First-principles data

Formula; Space group; Method; Electronic DOS in a window of about ±0.2 eV centered on the Fermi energy [states/eV per atom]; Spin polarisation near the Fermi level [%]; Largest atomic spin magnetic moment [Bohr magnetons]
tetragonal La2FeVO6; P4/mmm; PBE+U; 0.168; 50.57; 4.364